compound	functional	result
orthorhombic Ru5Si3(010) on top of cubic CaF2(110)	r2SCAN+rVV10	shortest distance across 2.24 Å; interface dipole 1.74 eV
Pnma Sb2Se3(100) on P-4m2 Si3Ge(110) [diamond structure (100)]	r2SCAN+rVV10	shortest distance across 2.23 Å; interface dipole 0.15 eV
P6/mmm NbAu2(11-20) on Pnma MoO3(100)	r2SCAN+rVV10	shortest distance across 2.10 Å; interface dipole -1.40 eV
body-centered cubic Na(110) on top of C-type Gd2O3(110)	r2SCAN+rVV10	shortest distance across 2.21 Å; interface dipole 1.46 eV
cubic ZrMo2(111) on top of trigonal Ge2Sb2Te5(0001)	r2SCAN+rVV10	shortest distance across 2.73 Å; interface dipole 0.15 eV
Pm-3m ErMg(100) on Fm-3m GeTe(100)	r2SCAN+rVV10	shortest distance across 2.62 Å; interface dipole -1.29 eV
face-centered cubic Rh(100) on top of cubic ZnTe(100)	r2SCAN+rVV10	shortest distance across 2.50 Å; interface dipole -0.77 eV
cubic ScN(100) on top of cubic Si(111)	r2SCAN+rVV10	shortest distance across 1.79 Å